{"compound": "beta-Si3N4", "system": "interstitial tantalum (Ta_i), charge 0, spin 1/2, about S6 symmetry, nucleus: N with 3 Si at 1.75 to 1.76 Å and 1 Ta at 2.44 Å, 2.44 Å from the atom with the most spin, mean of 6 alike", "method": "DD-PBE0 on HSE06 geometries", "a_iso(¹⁴N) [MHz]": -1.01, "¹⁴N dipolar HFCC A_dip (A∥ = A_iso + 2A_dip) [MHz]": 0.19, "e²Qq/h (¹⁴N) [MHz]": -1.35, "atomic spin population (Voronoi partitioning) [electrons]": 0.012}